{"formula": "Fe3Pt4Ti2", "sg": "#12", "case": "(0 0 1) surface plane, 15.3 Å film", "xc": "BEEF-vdW", "remark": "doubtful", "magnetic moment [Bohr magnetons per atom]": 0.86}
{"formula": "CrNbTe5", "sg": "#11", "case": "(1 0 0) surface plane, 8.8 Å film", "xc": "DFT-r2SCAN", "magnetic moment [Bohr magnetons per atom]": 0.30}